formula  theory  300 K lattice-scattering resistivity in the basal plane [μΩ cm]  phonon-induced electrical resistivity in the c direction at room temperature [μΩ cm]  λe-ph  mean free path of electrons at room temperature [nm]  measured
ThCr2Si2-type SrCo2Si2  PBEsol  21.26  13.54  0.219  10.98  -
body-centered tetragonal indium  r²SCAN  10.55  11.55  1.235  7.079  resistivity 8.33 μΩ cm (in the basal plane, 298 K), resistivity 8 μΩ cm (tetragonal, single crystal, along c, 298 K), electron–phonon coupling constant 0.834 (fct, tunnelling spectroscopy)